Calculated properties

the 8-cation-layer free-standing (100) slab of NaCl-type AlN (Fm-3m) (no adsorbates) was studied in one-shot HSE06 on r2SCAN+rVV10 orbitals and geometries (remark: not checked against measurements; the k-mesh can miss a band edge), where its electron affinity (from the bulk band edge, mean of both faces) equals -0.59 eV.
a free-standing (100) film of 8 cation layers cut from tetragonal (P42/nmc) Hf0.5Zr0.5O2 (indexed on a 3.6 × 3.6 × 5.2 Å cell, Hf and Zr in alternate planes, 2×1 cell, bare) was studied in r2SCAN+rVV10 (remark: not checked against measurements; it may have no barrier to the lower form; only metastable; the k-mesh can miss a band edge), where its electron affinity (from the bulk band edge, face with the higher vacuum level) equals 3.70 eV and its electron affinity (from the bulk band edge, face with the lower vacuum level) equals 2.20 eV.
a substrate-free ZrO2 film 6 cation layers thick, cut parallel to the (110) plane of the monoclinic P21/c crystal (no adsorbates) was studied in HSE06 on r2SCAN+rVV10 geometries (remark: not checked against measurements; the k-mesh can miss a band edge), where its electron affinity (from the bulk band edge, mean of both faces) equals 1.50 eV.
Within one-shot HSE06 on r2SCAN+rVV10 orbitals and geometries, an unsupported (100) nanosheet comprising 8 cationic layers of t-HfO2 (P42/nmc) (both surfaces with 2 × (2 F in place of one O) per 37 Å² cell each, indexed to a 3.6 Å × 3.6 Å × 5.2 Å cell) (remark: not checked against measurements; it may have no barrier to the lower form; only metastable; the k-mesh can miss a band edge) is found to have an electron affinity (from the bulk band edge, mean of both faces) of 4.34 eV.
a self-standing TiO2(100) film of 6 cationic layers derived from the bulk brookite structure (planes indexed using lattice constants 9.2, 5.4, 5.1 Å, after adsorption of 4 H2O on each face of the 28 Å² cell) was studied in HSE06 on r2SCAN+rVV10 geometries (remark: not checked against measurements; some molecules are loosely bound and turn easily; sensitive to the arrangement of H; the k-mesh can miss a band edge), where its electron affinity (from the bulk band edge, mean of both faces) equals 3.52 eV.
a free-standing (100) film of 6 cation layers cut from body-centred tetragonal (P42/mnm) GaN (indexed with a = 5.5 Å, b = 5.5 Å, c = 3.2 Å, no adsorbates) was studied in r2SCAN+rVV10 (remark: not checked against measurements; the k-mesh can miss a band edge), where its electron affinity (from the bulk band edge, mean of both faces) equals 3.66 eV.
Within one-shot HSE06 on r2SCAN+rVV10 orbitals and geometries, a free-standing (110) film of 16 cation layers cut from rock salt (Fm-3m) MgO (bare) (remark: not checked against measurements; the k-mesh can miss a band edge) is found to have an electron affinity (from the bulk band edge, mean of both faces) of 0.01 eV.
a substrate-free alpha-Ga2O3 film (R-3c corundum) with (0001) orientation and 8 layers of cations (indexed with a = 5.0 Å, b = 5.0 Å, c = 13.4 Å, no adsorbates) was studied in r2SCAN+rVV10 (remark: not checked against measurements; the k-mesh can miss a band edge), where its electron affinity (from the bulk band edge, mean of both faces) equals 3.70 eV.
Within HSE06 on r2SCAN+rVV10 geometries, a free-standing (10-11) film of 6 cation layers cut from hexagonal (P-3m1) La2O3 (indexed with a = 3.9 Å, b = 3.9 Å, c = 6.1 Å, no adsorbates) (remark: not checked against measurements; the k-mesh can miss a band edge) is found to have an electron affinity (from the bulk band edge, mean of both faces) of -2.58 eV.
Within one-shot HSE06 on r2SCAN+rVV10 orbitals and geometries, free-standing wz-ZnO(0001) (bulk space group P6_3mc, thickness of 4 cation layers) (2×2 periodicity, ion pairs adsorbed at 2 per 36 Å², OH⁻ on the positive side and H⁺ on the negative side) (remark: not checked against measurements; sensitive to the arrangement of H; the k-mesh can miss a band edge) is found to have an electron affinity (from the bulk band edge, polarization's positive face) of 2.69 eV and an electron affinity (from the bulk band edge, polarization's negative face) of 3.43 eV.
Within HSE06 on r2SCAN+rVV10 geometries, a free-standing (001) film of 6 cation layers cut from θ (C2/m) Al2O3 (indexed on a 11.8 × 2.9 × 5.6 Å cell, at -2% biaxial strain, bare) (remark: not checked against measurements; the k-mesh can miss a band edge) is found to have an electron affinity (from the bulk band edge, mean of both faces) of 1.12 eV.
Within r2SCAN+rVV10, a substrate-free SnO2 film (tetragonal rutile, P42/mnm) with (001) orientation and 7 layers of cations (no adsorbates) (remark: not checked against measurements; the k-mesh can miss a band edge) is found to have an electron affinity (from the bulk band edge, mean of both faces) of 4.87 eV.